Q: What does rev-vdW-DF2 give for adsorbed HCl on the aluminum-terminated (001) surface of θ-phase CuAl2 precovered by 19.2 hydrogen atoms per square nanometer (surface cell area 1.46 nm²)?
A: The adsorbate Cl–H bond length is 1.30 Å.